LiZrPt intermetallic (Cmcm, #63) / DFT-r2SCAN / Im ε_inter at ħω = 0.5 eV 36 / Im ε_inter at ħω = 0.75 eV 30 / Im ε_inter at ħω = 1 eV 33 / Im ε_inter at ħω = 1.25 eV 28 / Im ε_inter at ħω = 1.5 eV 25 / Im ε_inter at ħω = 2 eV 13
TiTa4Mo intermetallic (C2/m, #12) / DFT-r2SCAN / elastic shear modulus 65.7 GPa / Young's modulus (Y) 177 GPa / transverse contraction ratio 0.35 / ρ_calc 13.8 g cm⁻³ / bulk modulus 193 GPa / universal elastic anisotropy index 0.10
La3Rh2Ga3 intermetallic (P-62m, #189) / DFT-r2SCAN / average atomic basin volume of lanthanum from Bader analysis 23.8 Å3 / average atomic basin volume of rhodium from Bader analysis 24.3 Å3 / average atomic basin volume of gallium from Bader analysis 26.2 Å3
Mg2Rh3Sn intermetallic (P-3m1, #164) / DFT-r2SCAN / plasma energy 4.50 eV / square root of the mean-square Fermi velocity 7.09 ×10⁵ m/s / ρ·λ 18.9 ×10⁻¹⁶ Ω m² / smallest intraband plasma frequency 3.75 eV / max. plasma freq. 4.83 eV / electrical resistivity times electron mean free path (ρ·λ) for transport along the best axis 16.9 ×10⁻¹⁶ Ω m²
Mg2Pd4Au3 (C2/m) / DFT-r2SCAN / plasma energy 5.24 eV / square root of the mean-square Fermi velocity 7.90 ×10⁵ m/s / ρ·λ 14.8 ×10⁻¹⁶ Ω m² / smallest intraband plasma frequency 4.49 eV / max. plasma freq. 6.26 eV / electrical resistivity times electron mean free path (ρ·λ) for transport along the best axis 11.0 ×10⁻¹⁶ Ω m²
cesium platinum oxide (Cs3PtO2) (Pnnm, #58) / r2SCAN+rVV10 / nearest-neighbour Pt–O distance 1.94 Å / nearest-neighbour Cs–O distance 2.84 Å
Na2PuO2Cl4 (C2/m, #12) / DFT-r2SCAN / electron effective mass along b 3.4 m_0
Cs5P2Br2 (Cmce, #64) / r2SCAN+rVV10 / convex hull distance ΔE_hull 20 meV/atom / cohesive energy per atom 2.74 eV atom⁻¹ / ρ_calc 4.05 g cm⁻³